DFT (r2SCAN) predicts that Al1 Cu1 Si1 Te4 (space group I-4) (-1% isotropic strain within the (001) plane) has a theoretical bandgap energy of 1.2 eV.
hybrid DFT (HSE06) predicts that Nb2Mo5 (space group I4/mmm) has a volume of 16 Å^3/atom.